When GaBNP (P3m1) (+3.6% biaxial strain in the (0001) plane) is calculated with DFT-PBE, the average volume per atom is 12.9 A^3/atom.